Simulation summary

tetragonal ordered Zr0.75Hf0.25O2 (space group P-4m2, tetragonal), +2.25% biaxial (001) strain at constant perpendicular cell length; DFT-PBEsol; minimum optical phonon frequency ω_min at the Γ point (imaginary modes negative): -61.88 cm-1
orthorhombic Sc2InAl3N6 (space group Amm2, orthorhombic); PET-OMAD-S (machine-learned potential); atomic volume: 10.1 Å3/atom